Calculated properties

crystal, symmetry, functional, remark, E_form [eV atom⁻¹]
Y₂Si, "Cmcm, no. 63", DFT (LDA), doubtful: it includes the strain energy of another functional's geometry, -0.58
NaCd2InS4, I-42m, hybrid DFT (HSE06), -, -0.85
Ba2Y2AgAuSe2Te4, Amm2, PET-OMAD-S (machine-learned potential), -, -1.35
Sc₂PAs, "R-3m, no. 166", r2SCAN-L, -, -1.57
Ca₃GeO, "Imma, no. 74", DFT (LDA), doubtful: it includes the strain energy of another functional's geometry, -1.81
ScTiSnN, "P6₃mc, no. 186", hybrid DFT (HSE06), doubtful: it includes the strain energy of another functional's geometry, -1.23
LaZr₅Al₄, "P4/mmm, no. 123", PET-OMat-S (machine-learned potential), -, -0.30
Pt₅SnSb, "P4/mmm, no. 123", DFT (r2SCAN), -, -0.34
Ba₃Hf₂SnO₉, "P-3m1, no. 164", DFT (r2SCAN), -, -3.27
Ti₂WCu, "P4/mmm, no. 123", hybrid DFT (HSE06), doubtful: it includes the strain energy of another functional's geometry, 0.00
Y₂AlGaO₆, "P2₁/c, no. 14", DFT (PBEsol), -, -3.12
Rb₃YI₆, "R-3, no. 148", LAK, -, -1.83
In₄GaAlN₆, "P3m1, no. 156", BLYP, doubtful: it includes the strain energy of another functional's geometry, -0.11
K2CdGeO4, I-4, DFT (r2SCAN), -, -1.76
Mo₂RhPt, "Pmmm, no. 47", hybrid DFT (HSE06), doubtful: it includes the strain energy of another functional's geometry, -0.28
MgTiCu₄, "F-43m, no. 216", PET-MAD-S 1.6 (machine-learned potential), -, -0.08